According to harmonic transition-state theory on r²SCAN+rVV10//rev-vdW-DF2, Ir(111): Ir(CF3C(O)CC(CF3)O)(CO)2* -> Ir(CO)2* + CF3C(O)CC(CF3)O* (remark: the same calculation in rev-vdW-DF2 missed its lab check on barriers; the barrier may be far too high, as the path may not begin at the reactant's lowest pose) has a log10(kf/s⁻¹) at 200 °C of 7.7, a log10(kf/s⁻¹) at 300 °C of 8.7, a log10(kf/s⁻¹) at 400 °C of 9.4 and a log10 kb (s⁻¹ per site, unit coverages) at 300 °C of 9.2. At the r²SCAN ΔSCF level, a Ta atom (bonded to 1 O at 1.97 Å and 5 N at 2.13 to 2.40 Å; in the electrode's outer plane) in a stack of amorphous SiO2 between TaN(001) electrodes with 4.0 more O per nm² (remark: atoms' shifts narrowly missed their lab check; one small model of the interface) shows a Ta 4f binding-energy shift from gaseous TaF5 (Fermi-level reference for the solid, vacuum-level reference for the gas) of -11.11 eV and a ΔEB(Ta 4f) relative to the mean line inside the electrode of 0.71 eV. At the HSE06 + transition-state theory with a kT/h prefactor level, regular Si–Si bond near the Si(001)/Si4O5N2 interface (0.1 Å into the amorphous Si4O5N2 from interface 2, total charge 0, reaction: among the atoms of Si-Si + H2O, a step that breaks Si-Si and O-H and forms Si-H, Si-O and Si-H) (remark: one path at one site in one model; a more direct path may be much lower; not checked against measurements) shows a log10 of the ZPE-corrected forward rate constant in s⁻¹ at 125 °C of -12.1, a log10 of the ZPE-corrected forward rate constant in s⁻¹ at 400 °C of -1.7, a log10 k_−1 (k_−1 in s⁻¹, reverse step, ZPE-corrected) at 125 °C of 6.2 and a log10 k_−1 (k_−1 in s⁻¹, reverse step, ZPE-corrected) at 400 °C of 9.1. At the r²SCAN+rVV10 level, the reaction HfCp(OMe)3 → HfC8H14O3(H)* (in which the surface's O-H bond parts, with what it took from the surface in brackets; HfCp(OMe)3 = (cyclopentadienyl)trimethoxohafnium) on amorphous Ta2O5 with 4.7 OH per nm² (1.27 nm² cell) (remark: this method missed its lab check on barriers; from a constrained structure, not a true saddle; one patch of a glass that a learned potential made; the slab has a lower form) shows an energy of the transition state with respect to the separated reactants of -2.15 eV. At the r²SCAN+rVV10 on rev-vdW-DF2 geometries level, an ordered monolayer of the phosphonic acid C10H6F17O3P (R-PO(OH)2 → RPO3H* + H*, R = 1H,1H,2H,2H-perfluorodecyl, H* on a surface anion) on clean Cu2O(111) surface (coverage 1.61 molecules nm⁻², 1 per surface cell) (remark: this kind of calculation missed its lab check; such changes were mostly too negative; a non-stoichiometric surface may be more stable; protons moved, so the layer isn't quite the equation's product; includes a rearrangement of the surface) shows a work function shift ΔΦ on coating (vacuum-level step, excluding band bending) of -1.19 eV. At the hybrid DFT (HSE06) level, B19 AuCd (DFT-r2SCAN optimised structure, b0 < a0 < c0) shows an average carrier speed at the Fermi level of 16.8 ×10⁵ m/s. According to RPBE, the Pd adatom on Pd/Si-terminated Fe2P-type Pd2Si(11-21) (top atoms shifted to the lowest form found in the cut's own cell) (remark: not checked against measurements; the crystal distorts easily, so it may depend on the cell) has an effective energy of formation at 300 °C with respect to the bulk stoichiometric crystal of 0.64 eV. At the B3LYP-D4/C-PCM with no outer waters level, the aqueous [Cu(C2H2N3)(H2O)] complex (linear, singlet, ligand bound by 1 ring N; ligand, in any protonation state: 1,2,3-triazole) shows a largest harmonic vibrational wave number ν̃ of 3800 1/cm. At the harmonic transition-state theory on RPBE//rev-vdW-DF2 level, the surface step SiH3OC(CH3)(CHC(CH3)(O))* → SiH2OC(CH3)(CHC(CH3)(O))* + H* on the Ru(10-15) surface (remark: it probably has a faster way to split; no saddle, as the path falls straight to the products; a reactant or product has no intact minimum) shows a log10 kb (s⁻¹ per site, unit coverages) at 300 °C of -5.7. According to r²SCAN with spin–orbit coupling + Boltzmann transport with a constant mean free path, Ti5CuSb3 (space group P63/mcm) (r2SCAN-optimized geometry) (remark: the same calculation in r2SCAN missed its lab check; so anisotropic that a polycrystal's value can lie far from the mean) has a low-field ordinary Hall constant at 295 K for a field applied along the a direction (positive if hole-like) of 6.04 ×10⁻¹⁰ m³/C, a low-field ordinary RH (295 K, H ∥ c) of -14.0 ×10⁻¹⁰ m³/C and a low-field ordinary Hall constant at 295 K, averaged over field directions (positive if hole-like) of -0.629 ×10⁻¹⁰ m³/C. According to r²SCAN+rVV10//rev-vdW-DF2, the surface reaction CH2NH2_ads → CH2_ads + NH2_ads on Al3Ta(110), Al termination (remark: not checked against measurements) has a ΔEr (each adsorbed species calculated separately) of -0.68 eV. According to rev-vdW-DF2, MoH(ads) on Mo(111) has a net atoms-in-molecules (AIM) charge of the adsorbate of -0.36 e, a change in work function due to adsorption of one adsorbate per 1.2 nm² of 0.11 eV and a top harmonic vibrational frequency of the adsorbed species of 1280 1/cm. At the ωB97M-V//ωB97X-D3(BJ) level, the reaction AsOBr(g) + e⁻ → AsO⁺(g) + Br(g) + 2e⁻ (remark: not checked against measurements) shows a thermochemical threshold at 0 K of 11.09 eV. At the DFT (r2SCAN) level, a gold substitutional (Au(Si)) in silicon (total spin moment of 1 μB in the 0 charge state and 0 μB in the -1 charge state) (remark: the spin is unsure; the carrier changes its orbital on the way; other motions may carry the capture; such barriers missed their lab check, and real ones can be far lower) shows a Marcus activation energy for hole capture by the defect in charge state -1 of 0.41 eV. At the r²SCAN+rVV10 level, Hf0.5Zr0.5O2 in the orthorhombic Pbcn structure with 3.12% Mn on the cation sublattice and 1.56% charge-compensating vacancies on the O sublattice (0 GPa, Zr16Hf15MnO63 quasirandom supercell, single configuration) shows an effective CN of O of 2.9 and a mean bond distance of O to its bonded neighbours of 2.086 Å. According to CCSD(T)//PBE0-D3(BJ), the gas-phase reaction TeH(SH) → TeH + SH (remark: not checked against measurements; spin-orbit coupling is treated only roughly) has a ΔH_diss(298 K) of the bond of 206.4 kJ mol⁻¹.